Calculated properties

Q: What does HISS + one-dimensional multiphonon theory with HSE06 coupling give for As on the O site in monoclinic HfO2 in P21/c (3-coordinate O site, mean O–Hf bond length 2.08 Å, spin-only moments 0 μB (charge +5) and 1 μB (charge +4), charge +4 in a higher-lying local minimum) (remark: it has rearranged away from the named sites; one charge is never the lowest (negative U); other routes probably dominate; depends on where the coupling is taken; such values missed their lab check badly, and real capture can be far faster)?
A: The electron-capture cross section of the +5 charge state at room temperature, direct multiphonon process is 3.6e-24 cm².